According to r2SCAN with HSE06 band edges, a F_O center in MgZn2(AsO4)2 (space group P21/c, #14) (site 4e at 0.28 0.64 0.46, in the growth that favours it most) has an E_f(q = +1, EF = E_VBM) of -1.60 eV, an E_f(q = 0, EF = E_VBM) of 2.14 eV and an E_f(q = -1, EF = E_VBM) of 5.38 eV.